* MAX-phase Ti2AlN (0001)/cubic ScAs (100): r2SCAN+rVV10 work of interfacial separation 2.95 J m-2, shortest interatomic distance across the interface 2.52 angstrom, contact potential difference Φ(Ti2AlN) − Φ(ScAs) 0.540 eV
* orthorhombic SrCO3 (101)/HfO2 (010) (Pbca): r2SCAN+rVV10 work of interfacial separation 1.56 J m-2, shortest interatomic distance across the interface 2.19 angstrom, interfacial dipole -2.22 eV